Na2HCl (space group R-3m) by SevenNet-l3i5 (machine-learned potential) (remark: without LO-TO splitting) → highest optical phonon frequency at Γ 596 cm^-1
WMo2N3 (space group C2/m), shear strain of +6.75% between the [001] and [010] directions by PBE → DOS within ~0.4 eV of E_F 0.472 states/eV per atom, E_strain 32.81 meV per atom, shear stress 15.30 GPa